Computed values

crystal  case  functional  remark  ¹⁷O quadrupolar coupling constant C_Q [MHz]  asymmetry η_Q of the quadrupole coupling tensor
amorphous InGaZnO4 with a low mass density of 5.24 g cm⁻³  O atom (bonded to 1 In, 1 Ga and 1 Zn; 3.10 Å from the defect) at interstitial H (charge -1; as H on metal; nearest metals Ga at 1.6 Å, In at 2.0 Å, Ga at 2.9 Å, Ga at 3.1 Å and Ga at 3.1 Å)  DFT (r2SCAN)  such values missed their lab check; a learned potential made the glass; usually not the lowest form at this charge  5.13  0.86